First-principles data

r2SCAN+rVV10 gives MnCoSe2 in P-4m2 (for T = 300 K) an upper cut-off frequency enclosing 50% of the integrated spectral thermal conductivity κ(ω) for 100 nm grains of 50 cm-1 and an upper cut-off frequency enclosing 90% of the integrated spectral thermal conductivity κ(ω) for 100 nm grains of 115 cm-1.
r2SCAN predicts that LaAlP2O8 in P-3 has a position of the strongest infrared absorption band of 1081 cm-1, an integrated molar absorption coefficient of the strongest IR band of 3758 km/mol, a sum of IR intensities of 9179 km/mol and a highest longitudinal-optic (LO) polar mode frequency of 1192 cm-1.